Simulation summary

| formula | system | functional | remark | enthalpy at 298 K relative to the separated reactants [kJ/mol] |
|---|---|---|---|---|
| reactant complex of the gas-phase ligand exchange MoCp2Cl2 + Al(CH3)3 → Mo(CH3)Cp2Cl + Al(CH3)2Cl | in the singlet electronic state | r2SCAN-D4//ωB97X-D3(BJ) | not checked against measurements; spin-contaminated | -84.7 |
| the reactant complex of the gas-phase reaction Mo(MeCp)(CO)(NO) + Si(OH)3(Si(OH)3) → Mo(Si(OH)3)2(MeCp)(CO)(NO) | singlet; second reactant: a molecular model of an oxygen vacancy, which is an Si-Si bond; surface modeled: silica | r2SCAN-D4//ωB97X-D3(BJ) | not checked against measurements | -139.3 |
| encounter complex for gas-phase conversion of RhF6 and Ga(CH3)3 into Rh(CH3)F5 and Ga(CH3)2F by ligand exchange | quartet state | ωB97M-V//ωB97X-D3(BJ) | not checked against measurements | -335.2 |
| encounter complex for gas-phase conversion of SiH2I2 and Al(C2H5)3 into SiH2ICH2CH3 and Al(C2H5)2I by ligand exchange | in the singlet electronic state | r2SCAN-D4//ωB97X-D3(BJ) | not checked against measurements | -23.9 |
| the reactant complex of the gas-phase protolysis Ta(CH3O)(CH3)2Cl2 + CH3OH → Ta(CH3O)2(CH3)Cl2 + CH4 | singlet | r2SCAN-D4//ωB97X-D3(BJ) | not checked against measurements | -29.9 |
| product adduct in the gas-phase ligand-exchange reaction of SiBr2(CH3)2 with Al(CH3)3 to give SiBr(CH3)3 and Al(CH3)2Br | in the singlet electronic state | PW6B95-D3(BJ)//ωB97X-D3(BJ) | not checked against measurements | -128.9 |
| reactant complex of the gas-phase oxidative addition RhCp + H2S → RhHCp(SH) | spin triplet | PW6B95-D3(BJ)//ωB97X-D3(BJ) | not checked against measurements | -97.5 |
| pre-reactive complex for the protonolysis reaction MoO2Cl2 + CH3CH2OH → MoO2(CH3CH2O)Cl + HCl in the gas phase | in the singlet electronic state | ωB97M-V//ωB97X-D3(BJ) | not checked against measurements | -50.2 |
| encounter complex for gas-phase conversion of ZrH3Cl and AlH3 into ZrH4 and AlH2Cl by ligand exchange | in the singlet electronic state | PW6B95-D3(BJ)//ωB97X-D3(BJ) | not checked against measurements | -201.1 |
| the reactant complex of the gas-phase protolysis Rh(acac)(cod) + (CH3)2NNH2 → Rh(CH3N(CH3)NH)(cod) + Hacac | singlet; Hacac: acetylacetone (enol), acac: acetylacetonate, cod: 1,5-cyclooctadiene | PW6B95-D3(BJ)//ωB97X-D3(BJ) | not checked against measurements | -17.6 |
| complex of Mo(N(CH3)2)3(HCOO) with HN(CH3)2 formed in the gas-phase protolysis of Mo(N(CH3)2)4 by HCOOH | in the singlet electronic state | r2SCAN-D4//ωB97X-D3(BJ) | not checked against measurements | -112.2 |
| product complex of the gas-phase abstraction Ru(acac)2(CO)2 + OH → Ru(CH3C(O)CHC(CH2)O)(acac)(CO)2 + H2O | doublet; acac: acetylacetonate | ωB97M-V//ωB97X-D3(BJ) | not checked against measurements | -124.5 |